| crystal | space group | case | lab value | functional | remark | CBM effective mass [m0] |
|---|---|---|---|---|---|---|
| Zn2Ge2SbP3 | C2, No. 5 | - | - | AM05 | doubtful | 0.08 |
| Mg2GaSbN4 | Pmc21, No. 26 | - | - | HSE06 hybrid DFT | - | 0.20 |
| CsCaInBr6 | P312 | - | - | DFT (PBEsol) | - | 0.68 |
| SnSi2N4 | Pm, No. 6 | - | - | r2SCAN meta-GGA | - | 0.39 |
| scheelite LuVO4 | - | - | - | DFT (PBEsol) | - | 2.04 |
| K2CdSnS4 | I-4, No. 82 | - | - | DFT (PBEsol) | - | 0.33 |
| HgVO3 | P-1, No. 2 | isolated sheet, 1-layer slab | - | EV93 | - | 1.67 |
| Nb4CoIr3Pb4 | P-43m, No. 215 | - | - | MS2 | - | 0.29 |
| alpha-Bi2Te3 | - | - | electron mass = 0.58 m_e (tetradymite, density-of-states) | r2SCAN+D3(BJ) | - | 0.12 |
| Cs2CaCl2I2 | I4/mmm, No. 139 | - | - | HSE06 hybrid DFT | - | 0.34 |
| Sn4PtS8Se2 | Cm, No. 8 | - | - | optB88-vdW | - | 0.61 |
| Fr3CsCuBr3 | Amm2, No. 38 | - | - | DFT (PBEsol) | - | 0.56 |
| CaMg2AsP | Cmmm | - | - | TPSS | doubtful | 0.28 |
| TiCl2 | R3m | - | - | DFT-LDA | - | 1.25 |
| Na4CdHgSn2Se8 | P-42m, No. 111 | - | - | DFT (PBEsol) | - | 0.18 |
| YGaF6 | Fm-3m, No. 225 | - | - | r2SCAN+D3(BJ)-ATM | - | 0.61 |
| Cd4ZnSTe4 | R3m, No. 160 | - | - | DFT-LDA | doubtful: the gap is so narrow that the bands may be inverted | 0.04 |
| RaAs2O6 | P-31m, No. 162 | - | - | BEEF-vdW | - | 0.42 |
| Rb2Tl4TaNbSe8 | P-42m, No. 111 | - | - | DFT (PBEsol) | doubtful | 1.32 |
| Al3GaTe2Se2 | Cm, No. 8 | - | - | rev-vdW-DF2 | - | 0.14 |
| ordered Hg0.5Zn0.5S | Cm, No. 8 | - | - | r2SCAN+SOC | - | 0.11 |
| ScSiGeTaO8 | I-4m2 | - | - | vdW-DF2 | doubtful | 0.64 |
| Ga2Al2BP5 | Cm, No. 8 | - | - | SCAN | - | 0.41 |
| GaPTe2Se2 | P1, No. 1 | - | - | WC | doubtful: it relaxed to a cell whose proportions differ from the given one's by over 8% | 0.71 |
| CoAsP | P21/c, No. 14 | - | - | TPSS | - | 1.04 |
| ordered GaP0.8Sb0.2 | Cm, No. 8 | - | - | r2SCAN meta-GGA | - | 0.26 |
| Pb3SSe2 | C2/c, No. 15 | - | - | HSE06 hybrid DFT | doubtful | 0.16 |
| Hf11TiN16 | Pm | - | - | r2SCAN meta-GGA | - | 0.61 |
| CsMgZn3P3 | Pmm2, No. 25 | - | - | HSE06 hybrid DFT | - | 0.26 |
| ZnReF6 | R-3, No. 148 | - | - | GAM | - | 3.29 |
| SrS2O6 | R3, No. 146 | - | - | PBEsol+D3(BJ) | - | 0.87 |
| Cs3RbPd2H4 | Amm2, No. 38 | - | - | DFT (PBEsol) | - | 0.38 |